Computed values

Q: What does r2SCAN+rVV10 give for Tl2HgO2 in R-3m?
A: The total magnetic moment per atom is 0.00 Bohr magnetons per atom.

Q: What does r2SCAN give for TmNi3In2 in R3m (remark: 4f moments left out)?
A: The total magnetic moment per atom is 0.00 Bohr magnetons per atom.

Q: What does r2SCAN give for MnFeGaGe2 in P3m1?
A: The total magnetic moment per atom is 0.00 Bohr magnetons per atom.

Task: estimate the r2SCAN result for Cs3LaBr6 in R-3c.
Answer: total magnetic moment per atom 0.00 Bohr magnetons per atom

Task: estimate the HSE06 result for TlLu6Sc5O18 in P21/c.
Answer: total magnetic moment per atom 0.00 Bohr magnetons per atom

Task: estimate the r2SCAN result for Cu3O2 in I-42d.
Answer: total magnetic moment per atom 0.00 Bohr magnetons per atom

Task: estimate the r2SCAN result for Y2Mn2O5N in Pmn21.
Answer: total magnetic moment per atom 0.00 Bohr magnetons per atom

Q: What does r2SCAN give for HfIrPt2 in Cmcm?
A: The total magnetic moment per atom is 0.00 Bohr magnetons per atom.